Within r²SCAN, an O atom (bonded to 1 In and 3 Zn; 3.49 Å from the defect) at an O vacancy (charge 0; the missing O was bonded to 2 In and 2 Zn; nearest metals In at 1.4 Å, Zn at 1.7 Å, In at 2.6 Å, Zn at 2.7 Å and Zn at 3.0 Å) in amorphous oxide of In and Zn in the atomic ratio 1:1 (remark: such values missed their lab check; a learned potential made the glass; it may ionize in a larger cell) is found to have an electric quadrupole coupling constant C_Q of the O-17 nucleus of -3.32 MHz and an EFG asymmetry parameter η of 0.76.